compound, space group, system, theory, result
monoclinic AgCo14Rh, Cm, -, PBEsol, density of states within about 0.4 eV of the Fermi energy 1.014 states/eV per atom; spin polarization around the Fermi energy -48.79 %; highest spin magnetic moment among all atomic sites 1.707 μ_B; energy relative to the composition-weighted average of Co7Rh and Co7Ag in their Imm2 forms 7.571 meV per atom
orthorhombic Ge6Ta9V, Amm2, "neutral Ta vacancy (Vac_{Ta}) (next to 6 Ge, 7 Ta and 1 V), 32 atoms per supercell", r2SCAN, density of states within about 0.4 eV of the Fermi energy 0.505 states/eV per atom
Ru2CoNi2Al3, R3m, "(11-20) surface, 10.2 Å film", r2SCAN, specific surface energy 2.15 J m-2
SrNiSiN, P4/nmm, "C substituting for N, 1 in 8", HSE06, density of states within about 0.4 eV of the Fermi energy 0.224 states/eV per atom